First-principles data

According to r2SCAN, TaMnCoRu [No. 216] has a magnetic moment of 1.25 μB per atom.
At the r2SCAN level, Zr3Co8Ir [No. 160] shows a magnetic moment of 0.91 μB per atom.
According to r2SCAN, VCoAs [No. 216] has a magnetic moment of 0.33 μB per atom.
At the r2SCAN+U level, SrPuCl6 [No. 148] shows a magnetic moment of 0.50 μB per atom.
According to r2SCAN, NiOTe [P4/nmm] has a magnetic moment of 0.00 μB per atom.
According to r2SCAN+U, Eu4NiRe2O12 [No. 160] has a magnetic moment of 1.58 μB per atom.
According to r2SCAN, Cs2KAgF6 [No. 225] has a magnetic moment of 0.00 μB per atom.
According to r2SCAN, YScSn [No. 129] has a magnetic moment of 0.00 μB per atom.
At the r2SCAN+rVV10 level, C32H20Cu2Mo4N4O17 [P-1] shows a magnetic moment of 0.03 μB per atom.
According to r2SCAN+rVV10, C12H6MnN2O4 [C2/c] has a magnetic moment of 0.00 μB per atom.
According to r2SCAN+rVV10, C18H16MnN5O4 [No. 2] has a magnetic moment of 0.00 μB per atom.
At the r2SCAN+rVV10 level, NiPS4 [No. 12] shows a magnetic moment of 0.17 μB per atom.
At the r2SCAN+rVV10 level, Rb3AcU2Te6 [C2/m] shows a magnetic moment of 0.50 μB per atom.
According to r2SCAN+U, SrCaCuF6 [No. 15] has a magnetic moment of 0.11 μB per atom.
According to r2SCAN+rVV10, KMnPuTe3 [P21/m] has a magnetic moment of 0.83 μB per atom.
According to r2SCAN+U, NaMnCrCl6 [No. 163] has a magnetic moment of 0.89 μB per atom.
At the r2SCAN level, La2Ir4SnSb3 [No. 115] shows a magnetic moment of 0.00 μB per atom.
According to r2SCAN+U, Cs2Co3ScF12 [No. 2] has a magnetic moment of 0.22 μB per atom.
At the r2SCAN level, CuNiCoS4 [No. 74] shows a magnetic moment of 0.00 μB per atom.
According to r2SCAN, Ti4CrSb2 [No. 140] has a magnetic moment of 0.04 μB per atom.
At the r2SCAN level, LaCoSi [P21/c] shows a magnetic moment of 0.00 μB per atom.
According to r2SCAN, NiRh2Cu [No. 99] has a magnetic moment of 0.32 μB per atom.
At the r2SCAN+U level, Sr2La6Cu7FeO20 [No. 6] shows a magnetic moment of 0.00 μB per atom.
According to r2SCAN+rVV10, C20H14Co [No. 2] has a magnetic moment of 0.00 μB per atom.
According to r2SCAN+rVV10, CaCuCrTe3 [No. 11] has a magnetic moment of 0.00 μB per atom.
At the r2SCAN+U level, Li8Fe4O11 [No. 1] shows a magnetic moment of 0.00 μB per atom.
According to r2SCAN+U+rVV10, CuCr2O7·2H2O [P21/c] has a magnetic moment of 0.06 μB per atom.
At the r2SCAN+U level, MnNbVO6 [P21/m] shows a magnetic moment of 0.00 μB per atom.
At the r2SCAN+rVV10 level, Cs3Y3PuS8 [No. 166] shows a magnetic moment of 0.27 μB per atom.
At the r2SCAN+U level, K2SrPuBr6 [P21/c] shows a magnetic moment of 0.60 μB per atom.
According to r2SCAN, SrPdPuO6 [No. 163] has a magnetic moment of 0.00 μB per atom.
According to r2SCAN+rVV10, Cu3(TeO3)2Cl2 [C2/m] has a magnetic moment of 0.00 μB per atom.